## In-Ga-Zn oxide (amorphous, 2:3:1 metal atomic ratio), H atom (neighbours Ga at 1.60 Å (which has 4 O), In at 2.20 Å (4 O); nearest O at 2.34 and 2.46 Å) at an O vacancy holding one H (charge -1; as H on metal; the missing O was bonded to 3 In and 1 Ga; nearest metals Ga at 2.0 Å, In at 2.3 Å, In at 2.3 Å, In at 2.4 Å and Ga at 2.8 Å)
DFT (r2SCAN) results
remark: such values missed their lab check, which had only other elements; a learned potential made the glass; it may ionize in a larger cell; metals trap two of the electrons, and in HSE06 such forms are almost never as stable as charge +1; includes a lasting rearrangement of the glass
C_Q(²H): 0.060 MHz
EFG asymmetry parameter η: 0.32

## strained Si pseudomorphic on Si0.75Ge0.25(001), Si atom (bonded to 1 H at 1.67 Å, 3 Si at 2.34 Å and 1 Ge at 2.59 Å; bonded to the added H; 7.8 Å into the Si0.75Ge0.25 from the other interface) at interstitial H (charge -1; 7.7 Å into the Si0.75Ge0.25 from the interface) in a stack
hybrid DFT (HSE06) results
remark: one small model of the interface
ground-state IAO charge of Si: 0.09 e

## tetragonal P42/nmc phase of ZrO2 in which cerium replaces 12.5% of the cations and fills consecutive cation planes normal to the polar phase's a axis one at a time, stress-free, Zr28Ce4O64 cell
r2SCAN+rVV10 results
density: 6.251 g/cm3
effective polar phonon frequency: 206 cm-1

## aqueous-phase scission of the niobium–oxygen bond in NbO(OH)2-ONbO(OH)2 (a molecular model for Nb2O5) by HCl, 3 further explicit waters, etchant at 1 mol/L, its parts already together, a path on which the metal first binds the new group
r2SCAN-D4/SMD//B3LYP-D4 results
remark: this method missed its lab check; includes the metal's uptake of water; the metal may hold too few waters; forms with a further bridge, which can be much lower, were left out
ΔG_TS1 relative to the sum of the isolated reactants (Nb–Cl bond making, T = 25 °C): -26.6 kJ/mol
ΔG of the intermediate vs. separated reactants (bond intact, new ligand other than H2O on the metal, 25 °C): -43.8 kJ/mol
free energy of the second transition state (Nb–O bond breaking) relative to the isolated reactants at 25 °C: -9.4 kJ/mol
ΔG of the product complex vs. separated reactants (25 °C): -21.3 kJ/mol

## vacant Ga site holding 2 added H near the interface between amorphous Al2O3 and the amorphous InGaZnO4 beneath it, 2.2 Å into the amorphous InGaZnO4 from interface 1
hybrid DFT (HSE06) results
remark: one site in one model; shallow levels aren't counted; the passivant doesn't stay bonded at the defect; includes a wider rearrangement of the stack
preferred charge state for a Fermi level at the valence band top of amorphous InGaZnO4: 5 e
stable charge state with the Fermi level at the conduction band minimum of a-InGaZnO4: -1 e

## Al2SbAs in P-4m2, Li on Al's site, an ordered alloy
DD-RSH-CAM results
remark: a further charge may be stable
most positive stable charge state: 0.00 e
lowest value of q among the stable charge states: -2 e

## fcc Rh Σ9 (114)[1-10] symmetrical tilt grain boundary with Zn impurity, substituting on the most open Rh site, one solute atom per 1.23 nm²
DFT (r2SCAN) results
remark: this method missed its lab check
segregation energy relative to a substitutional site in bulk Rh (negative = favorable segregation): -0.28 eV

## oxygen vacancy with added hydrogen near the interface between Si4O5N2 and (001) silicon, 4.7 Å into the amorphous Si4O5N2 from interface 1
hybrid DFT (HSE06) results
remark: one site in one model; the passivant doesn't stay bonded at the defect; the defect moves or rebonds away from this site; its rebonding leaves an atom further out short of a bond; its depth differs with its charge
total spin magnetic moment (q = +2): 1 μB
H–N bond length, the shortest bond of the H atom, in charge state +2: 1.031 Å
Q(H) from IAO analysis, charge state +2: 0.36 e
Hirshfeld spin on the main spin-bearing atom, Si, q = +2: 0.67 μB

## lone Ru adatom on stepped Pd(111) at the B step (triangular microfacet)
DFT-PBEsol results
remark: the same calculation in r2SCAN+rVV10 missed its lab check on metal adatoms; the program warned about an electronic state; one such structure, met by chance
E_ads relative to the isolated atom, incorporated or surface-restructured configuration: -6.396 eV

## pristine InP(110) surface, reaction SiH3(NiPr2) → SiH3* + NiPr2* (dissociative adsorption), 1.47 nm² cell
transition-state theory on rev-vdW-DF2//r2SCAN+rVV10 results
remark: r2SCAN+rVV10 missed its lab check on barriers; a lower path may exist
log10 of the rate coefficient in s⁻¹ for crossing the barrier out of the adsorbed state at 100 °C: -3.0
log10 of the rate coefficient in s⁻¹ for crossing the barrier out of the adsorbed state at 200 °C: 0.3
log10 of the rate coefficient in s⁻¹ for crossing the barrier out of the adsorbed state at 300 °C: 2.4
log10 of the rate coefficient in s⁻¹ for crossing the barrier out of the adsorbed state at 400 °C: 3.9

## α-cristobalite SiO2(101) with 4.9 single silanols per nm², reaction O-SiHCl2* + H2O2 → O-SiHCl(OOH)* + HCl (co-reactant's ligand exchange; following O-H* + SiHCl3 → O-SiHCl2* + HCl; the grafted Si is bonded to one O of the surface), 1.63 nm² cell
transition-state theory on HSE06-D3(BJ)//r2SCAN+rVV10 results
remark: r2SCAN+rVV10 missed its lab check on barriers; a higher saddle may lie on the way
common logarithm of the rate coefficient in s⁻¹ for reaction from the adsorbed state at T = 300 °C: 6.0
common logarithm of the rate coefficient in s⁻¹ for reaction from the adsorbed state at T = 400 °C: 6.7

## amorphous In-Ga oxide (In:Ga = 1:2), O atom (bonded to 1 In and 2 Ga; to 2 In and 2 Ga without the defect; 3.26 Å from the defect) at interstitial H (charge -1; as a hydroxyl; nearest metals Ga at 2.5 Å, In at 2.6 Å, Ga at 2.8 Å, In at 2.9 Å and Ga at 2.9 Å)
DFT (r2SCAN) results
remark: not checked against measurements; a learned potential made the glass; metals trap two of the electrons, and in HSE06 such forms are almost never as stable as charge +1; includes a lasting rearrangement of the glass; without the cell's charged background, about 0.2 eV higher per unit of positive charge; with the core hole its sign may differ
initial-state chemical shift of the O 1s binding energy from its mean in the defect-free film: 0.18 eV
O 1s BE shift (initial state only, same atom, defective minus pristine): -0.27 eV